DFT results

According to DFT (r2SCAN), the (131) surface of Ti5NbC6 (space group C2/m) has an electron work function of 4.19 eV. At the DFT (r2SCAN) level, Fe3B2 (space group P4/mbm) (treated as non-magnetic) shows a B_0 of 331 GPa.